Simulation summary

Compound, Space group, Case, Method, Remark, Result
reaction [Pt(H2O)4]²⁺(aq) + Br⁻(aq) ⇌ [PtBr(H2O)3]⁺(aq) + H2O, -, -, ωB97M-V/SMD//B3LYP-D4 with no outer waters, this method missed its lab check; the method's mean absolute error on like measurements is 9.3 log units, "log stability constant (log₁₀ K) at 25 °C 15.7; standard free energy of reaction (ΔG°_r, 25 °C) -89.4 kJ/mol"
amorphous oxide with a metal composition of In:Ga:Zn = 1:4:1, -, "O atom (neighbours Ga at 1.87 Å (which has 4 O), Zn at 1.93 Å (4 O), In at 2.23 Å (6 O); 1.43 Å from the defect) at an O vacancy (charge +2; the missing O was bonded to 2 Ga and 1 Zn; nearest metals Zn at 2.0 Å, Ga at 2.3 Å, Ga at 2.6 Å, In at 3.0 Å and Ga at 3.7 Å)", r2SCAN ΔSCF, "not checked against measurements; a learned potential made the glass; includes a lasting rearrangement of the glass; without the cell's charged background, about 0.2 eV higher per unit of positive charge", O 1s XPS binding energy shift vs. the mean over O atoms in the defect-free film -0.21 eV
monoclinic zirconia, "P21/c, #14", "selenium on the oxygen site (SeO), 3-fold Zr-coordinated O site, mean distance 2.09 Å, total magnetic moment 1 μB for q = +1 and 0 μB for q = 0", HSE06 hybrid DFT, it has rearranged away from the named sites; one charge is never the lowest (negative U); the host also self-traps holes; such values missed their lab check, luminescence band width at 0 K for capture of a hole by the defect with charge 0 0.46 eV
O transfer to the surface (WO2Cl2* → WOCl2* + O*) on the Si-terminated (112) slab of tetragonal WSi2 with a preadsorbed H layer of 7.2 atoms nm⁻², -, simulation cell of 1.24 nm² in the surface plane, rev-vdW-DF2, this method missed its lab check on clean surfaces' barriers, apparent activation energy relative to the gas-phase reactant -1.72 eV; ΔETS relative to the clean surface (gas-phase reference for both) 0.13 eV
bare C54-TiSi2(001), -, "surface Ti atom (bonded to 8 Si, and to N of the adsorbate; 0.1 Å above the adsorbate-free surface's top heavy atom; one of 2 alike) beside intact adsorbed Sn(NMe2)4, coverage 0.64 per nm²", r2SCAN+rVV10, "the thin slab distorts; the surface is metastable, as it has a lower form; partly dissociated, with a bond stretched by over 18%; at best metastable, as a reacted form is lower", length of the shortest titanium–silicon bond 2.63 Å; length of the longest titanium–silicon bond 2.96 Å; Ti(surface)-N(adsorbate) bond distance 2.06 Å
a bilayer of HfSSe (S-Hf-Se from the bottom) on ZrS2 in AbC BcA stacking, -, "sites lettered from the bottom, anions in capitals, strained to a common lattice", DFT-LDA, not checked against measurements, valence band edge referenced to the upper vacuum level -5.808 eV; energy of the conduction band bottom with the top-side vacuum level set to zero -5.655 eV
"S interface diffusion at the Rh(111) ∥ TaN(0001) CSL interface (WC-type TaN, Ta termination)", -, "periodic interface cell with 16:13 surface cells, 13.9° between the lattices, TaN strain 1.5% × 1.5%", RPBE, the same calculation in r2SCAN missed its lab check; an idealized interface; may depend on the cell's width, relative stability of the S_Rh–V_Rh pair (energy above the most stable S state there) 0.31 eV
α-cristobalite SiO2(101) with 4.9 single silanols per nm², -, "loss peak (mostly the O-H stretch of weakly hydrogen-bonded OH bonded to Si; the lower in wavenumber of 2 such) in the infrared difference spectrum (after less before, reacting groups only, field normal to the surface, 20 cm-1 line width) of the step O-HfCl3* + O → O-HfOCl2* + Cl (earlier: HfCl4 binds at O-H and loses Cl as HCl), 1.6 nm² cell", r2SCAN+rVV10, such values missed their lab check in r2SCAN+rVV10; the product may have lower forms, harmonic normal-mode frequency 3708 cm^-1
amorphous oxide of Ga and Zn in the atomic ratio 1:5, -, "O atom (bonded to 2 Ga and 1 Zn at 1.83 to 1.96 Å), quenched, defect-free, sample ID 4", LAK on r2SCAN geometries, such values missed their lab check; a learned potential made the glass, ¹⁷O QCC (C_Q) 4.50 MHz
alpha-alumina, -, "copper–calcium defect pair (Cu_i–Ca_Al), charge +1, spin 1/2, about C1 symmetry, nucleus: O with 4 Al at 1.89 to 2.09 Å and 1 Cu at 2.03 Å, 2.03 Å from the atom with the most spin", r2SCAN on HSE06 geometries, -, oxygen-17 quadrupole coupling constant (QCC) 2.37 MHz; Voronoi atomic spin population ρ 0.033 electrons
SiHCl3(ad) → SiHCl2(ad) + Cl(ad) on Co/Si-terminated CoSi(100) precovered with CH2CHCH2 at 3.4 × 10¹⁴ cm⁻², -, simulation cell of 1.17 nm² in the surface plane, harmonic transition-state theory on optB88-vdW//rev-vdW-DF2, "the same calculation in rev-vdW-DF2 missed its lab check on clean surfaces' barriers; the barrier may be too high, as the path starts above the reactants' lowest state; the layer rearranges into a higher form than its reference, and a lower one may exist; the barrier may be too low, as DFT didn't follow the whole path", "log₁₀ of the reaction probability per gas-surface collision at 300 °C, without blocking by the layer -4.3"
amorphous InGaZnO4 quenched at 3 K/ps, -, "Zn atom (bonded to 4 O; 3.93 Å from the defect) at an O vacancy holding two H (charge 0; as two H on metals; the missing O was bonded to 2 In and 2 Zn; nearest metals In at 2.0 Å, Zn at 2.0 Å, Zn at 2.2 Å, In at 2.7 Å and Ga at 3.3 Å)", r2SCAN meta-GGA, such values missed their lab check; a learned potential made the glass, ⁶⁷Zn quadrupole coupling constant (C_Q) 17.0 MHz; ηQ 0.78
ruthenium (Ru), "P63/mmc, #194", "Al_Ru–P_Ru defect pair, 96-atom host supercell", PBEsol on rescaled r2SCAN geometries, "not checked against measurements; the interaction reaches far, so further shells and periodic images may matter; only an order of magnitude, with no vibrational entropy", "equilibrium log₁₀[c_pair/(c1 c2)] in dilute solution at 100 °C (c1 and c2 for unpaired atoms, all concentrations per host atom) 2.9; equilibrium log₁₀[c_pair/(c1 c2)] in dilute solution at 400 °C (c1 and c2 for unpaired atoms, all concentrations per host atom) 2.2"
gallium phosphide (GaP), -, "rhodium on the gallium site (RhGa), spin magnetic moments of 1 and 0 μB in charge states +1 and 0, respectively", HISS, "the spin is unsure; a lower electronic state was found; other motions may carry the capture; the carrier changes its orbital on the way; such barriers missed their lab check, and real ones can be far lower", Marcus barrier for electron capture in charge state +1 2.42 eV
Hf migration along the Σ5 (310)[001] symmetric tilt grain boundary in fcc Cu, -, -, RPBE, the same calculation in r2SCAN missed its lab check; may depend on the cell's width, "Q ∥ [001] (incl. any defect formation) 1.74 eV; Q ∥ [1-30] (incl. any defect formation) 1.94 eV; activation energy in the easiest direction minus the bulk value 0.29 eV; activation enthalpy of s·δ·Dgb relative to volume diffusion, lowest-energy direction -0.96 eV"
diamond-cubic Ge, Fd-3m, "interstitial Pt, neutral", HSE06 hybrid DFT, "from a small supercell, whose images affect the defect strongly; rough, as an atom is too loosely held to be harmonic", Pt–Ge bond-stretching stiffness for each of the 6 Ge atoms closest to Pt 4.9 eV/Å²
interstitial O atom close to the interface of a-Al2O3 with bixbyite-type In2O3(001), -, "at a depth of 0.4 Å in amorphous Al2O3 from interface 2, bonded to 2 Al + 1 In for q = +2 and to 4 Al for q = -2", HSE06 hybrid DFT, one site in one model; a metastable level; the defect moves or rebonds away from this site; its depth differs with its charge; this method missed its lab check; includes rebonding, vertical level above valence band of bixbyite In2O3 (charge -2 to -1) 0.59 eV; energy gained by relaxing the defect in charge state -1 from the geometry of charge state -2 1.74 eV; configuration coordinate displacement ΔQ for the -1/-2 transition 13.8 amu^½ Å
niobium (Nb), "Im-3m, #229", "vacancy-mediated hafnium diffusion, occupying the Nb lattice site, associated with a missing Nb atom", PBEsol on r2SCAN geometries, not checked against measurements, activation energy for migration in three dimensions 0.65 eV; energy of the highest solute–vacancy exchange transition state above the lowest-energy solute–vacancy pair 0.40 eV; solute–vacancy binding enthalpy at 0 K (positive when the pair is bound) 0.36 eV
OH-terminated m-HfO2(001) (7.6 bridging OH nm⁻²), -, "F atom (bonded to Hf of the surface; F-surface Hf 1.97 Å) of reacted NF3 (split into NO (with O from the slab, on O) and 3 × F (on Hf)), at a coverage of 0.95/nm²", PBEsol ΔSCF on r2SCAN+rVV10 geometries, "its lab check passed, but had no case like this; other products may be lower", "F 1s binding energy (referenced to the vacuum level of the adsorbate-free surface, calibrated to one measured line) 688.65 eV"
bare monoclinic WO3(001), -, "etch step SF4(g) → F (on 1 W) + SF3 (on 1 O) (SF4 breaking its S-F bond), 1.08 nm² cell", r2SCAN+rVV10, not checked against measurements, energy of adsorption before the reaction step (negative if bound) -1.02 eV; reaction energy with the separated reactants as the zero of energy -0.41 eV
reaction Rh(MeCp)(chd)* → Rh(cyclo[CH2CHCHCHCHCH])(MeCp)* + H* on Rh(211) precovered with 7.3 CO per nm², -, "1.78 nm² cell, chd: 1,3-cyclohexadiene", optB88-vdW//rev-vdW-DF2, "the same calculation in rev-vdW-DF2 missed its lab check on clean surfaces' barriers; the barrier may be too low, as DFT didn't follow the whole path; the clean surface's value is doubtful", ΔETS relative to the clean surface (gas-phase reference for both) 1.24 eV
amorphous In-Ga oxide (In:Ga = 1:1), -, "Ga atom (bonded to 5 O; 2.78 Å from the defect) at interstitial H (charge +1; as a hydroxyl; nearest metals Ga at 2.5 Å, In at 2.7 Å, In at 2.7 Å, Ga at 2.8 Å and In at 3.1 Å)", r2SCAN meta-GGA, such values missed their lab check; a learned potential made the glass, ⁷¹Ga C_Q -20.7 MHz; ηQ 0.60
"Hf0.5Zr0.5O2:Ba (Pca2₁, 6.25% cation-site substitution, 3.12% of O sites vacant for charge balance)", -, "(001) film, +2% biaxial strain, one Hf15Zr15Ba2O62 SQS, lowest-barrier unconstrained switching path found, 32 f.u.", r2SCAN+rVV10, not checked against measurements, "energy barrier to polarisation reversal, ΔEb 36.1 meV per formula unit"
an O vacancy near the interface of amorphous La2O3 on amorphous HfO2, -, "0.5 Å into the amorphous La2O3 from interface 1, total charge +2, reaction: among the atoms of H in the O vacancy + H on a nearby anion, a step that breaks La-O, La-O, La-O, La-O, La-H, Hf-O, Hf-H and O-H and forms La-H, La-O, La-O, La-O, La-H, La-H, O-H, Hf-O and Hf-H", HSE06 hybrid DFT, one path at one site in one model; may include a change elsewhere in the stack; the reactants have a lower arrangement; not checked against measurements, reaction energy -0.08 eV
amorphous oxide with a metal composition of In:Ga:Zn = 3:1:1, -, "O atom (bonded to 2 In and 2 Zn at 2.05 to 2.17 Å), quenched, defect-free, sample ID 7", r2SCAN with semicore states, such values missed their lab check; a learned potential made the glass, ¹⁷O QCC (C_Q) 2.20 MHz
wet-etch step in which aqueous HF cleaves the Si-H bond on silicon (modeled as the cluster SiH(SiH3)F-H), -, "3 extra explicit H2O, [etchant] = 1 M, associative pathway", LC-ωPBE-D3(BJ)/SMD//B3LYP-D4, "this method missed its lab check; in ωB97M-V/SMD it lies below a neighboring minimum, so is no barrier from that side", Gibbs free energy of the first transition state (Si-F bond formation and H transfer) relative to the separated reactants at 25 °C 27.4 kJ/mol
the gas-phase ligand exchange CrO2Cl2 + SiH2I2 → CrO2ClI + SiH2ClI, -, -, ωB97M-V//ωB97X-D3(BJ), -, Eckart transmission coefficient for the highest-energy transition state at 100 °C 1; Eckart transmission coefficient for the highest-energy transition state at 200 °C 1; Eckart transmission coefficient for the highest-energy transition state at 300 °C 1; Eckart transmission coefficient for the highest-energy transition state at 400 °C 1
"Mo(110), with half a layer of O in threefold hollows (2×1)", -, "band of the bend of OH bonded to three Mo (the higher in wavenumber of 2 such; one mode per cell) at the reacting site after the step H2O → OH* + H* (H2O dissociates at a bond to H), 1.1 nm² cell", rev-vdW-DF2, not checked against measurements; the product may have lower forms, absolute IR intensity A per cell (E-field perpendicular to the surface) 0.6 km/mol
single Ag adatom at a triangular-microfacet step edge (B step) on the (0001) face of Hf, -, -, RPBE, the same calculation in r2SCAN+rVV10 missed its lab check on barriers; the program warned about an electronic state, E_hop for descent over the step (from the upper edge) 0.572 eV; Schwoebel barrier for hopping over the step edge (descent saddle less terrace saddle) 0.533 eV
fluorinated silicate glass (SiOF) containing 7 at.% F (Si36F8O68 cell), -, "reaction Si-O + H2S → Si-SH + H-O of one molecule with one Si-O bond, one bond chosen for product stability, 1.63 Å long, coordination 4 O at the attacked Si and 2 Si at the leaving O, angle at that O 128°", PBE0-D3(BJ) on r2SCAN+rVV10 geometries, not checked against measurements; the glass is a bond-switching model, reactant complex energy with respect to the isolated molecule and the empty glass 0.05 eV
trigonal yttrium oxyfluoride, -, "lithium on the yttrium site (LiY), growth conditions chosen to minimise the dopant's formation energy, chemical potentials of -2.85 eV (Li) and -8.04 eV (Y) referenced to the elements", r2SCAN with HSE06 band edges, not checked against measurements, defect formation energy at the valence band maximum (q = 0) 3.81 eV; defect formation energy at the valence band maximum (q = -1) 5.87 eV; defect formation energy at the valence band maximum (q = -2) 7.47 eV; defect formation energy at mid-gap 0.83 eV
Ta substituting for Si at the Σ11 (113)[1-10] symmetric tilt grain boundary in fluorite NiSi2, -, one solute atom per 0.72 nm², DFT (PBEsol), not checked against measurements, "segregation energy from its most stable form, off the lattice sites beside an empty Si site, in bulk NiSi2 (negative if bound) (most stable site) -1.53 eV"